AuAlTe2 (space group Cc) | r2SCAN+rVV10 | volume: 29.9 Å³ per atom
Ag<sub>2</sub>HgSiTe<sub>2</sub>Se<sub>2</sub> (space group C2) | r2SCAN+rVV10 | band centre from the valence band top (filled shells, Te 5s): -11.30 eV | electrons per atom (filled shells, Te 5p): 4.5 | band centre from the valence band top (filled shells, Te 5p): -2.68 eV | electrons per atom (filled shells, Se 4p): 4.7 | band centre from the valence band top (filled shells, Se 4p): -3.07 eV
intermetallic Co<sub>3</sub>Ni<sub>2</sub> (space group P4/mmm) | DFT (r2SCAN) (remark: metallic, and in good metals electrons carry most of the heat) | bulk over shear modulus: 2.25 | longitudinal sound speed: 6.18 km/s | transverse sound speed: 3.26 km/s | mean sound speed: 3.65 km/s | Debye temperature: 493 K | minimum lattice thermal conductivity: 1.5 W/(m K)
Li<sub>5</sub>BiSi<sub>2</sub>O<sub>8</sub> (space group C2) | DFT (r2SCAN) | hole mass (at 7° from the normal to the ab plane): 1.2 m_e | hole mass (along b): 5.2 m_e | hole mass (at 7° from a): 8.8 m_e